DFT results

At the DFT (r2SCAN) level, a two-dimensional (2D) nanosheet of orthorhombic Br2LuS2Sc (space group Pmm2) (1-layer) (remark: doubtful) shows an ionization potential of 7.0 eV. At the DFT (r2SCAN) level, a two-dimensional (2D) nanosheet of rhombohedral HfO6SiSn2 (space group R3) (layer count 2) (remark: doubtful) shows an ionization potential of 5.1 eV. At the DFT (r2SCAN) level, substitutional Se on the S site in a sheet of S2Zr (3.12% Se substitution) shows an ionization potential of 6.8 eV. According to DFT (r2SCAN), rhombohedral BeCd2S4Zn (11-20) (space group R3m) (3.8 Å thick) has an ionization potential of 6.5 eV. According to DFT-PBEsol, orthorhombic O4PdSr2 (010) (space group Pbam) (4.9 Å thick) has an ionization potential of 3.6 eV. At the HISS level, the (110) surface of Sr2Sc2O5 (space group C2/m) (7.7 Å film) shows an ionization potential of 5.3 eV. At the r²SCAN+D3(BJ)-ATM level, a neutral Ti-on-Zr antisite defect in a sheet of ordered Zr0.5Ti0.5I2 (36-atom supercell) shows an ionization potential of 4.3 eV. At the hybrid DFT (HSE06) level, orthorhombic La2OSe2 (100) (space group Cmc2_1) (8.3 Å thick) shows an ionization potential of 5.0 eV. According to hybrid DFT (HSE06), tetragonal ordered Zr0.5Ti0.5O2 (110) (space group I4_1md) (4.7 Å thick) has an ionization potential of 8.8 eV. At the DFT-PBEsol level, perovskite F3FeNa (100) (8.5 Å thick) shows an ionization potential of 3.8 eV. According to LAK, a two-dimensional (2D) nanosheet of Bi2S3Sb2Te3 has an ionization potential of 5.4 eV. At the DFT-PBEsol level, a (010) slab of F4NiSr (thickness: approx. 7 Å, indexing: ordered cell, substitution: Br for outermost F) shows an ionization potential of 6.5 eV.